Computed values

We ran HSE06-D3(BJ)//r2SCAN+rVV10 on the reaction [C4H9S]* + HfCl4 → Cl* + [C4H9S]HfCl3 at a full inhibitor layer of butanethiol (bound by BuSH + NH2* → C4H9S* + NH3; 3.8 per nm²) on aminated (001) surface of monoclinic HfO<sub>2</sub> with bridging NH<sub>2</sub> and OH densities of 3.8 and 3.8 nm⁻², respectively (cell footprint 1.06 nm²) (remark: not checked against measurements; the slab has a lower form) and found that its reaction energy including product desorption, relative to the separated reactants is 0.91 eV.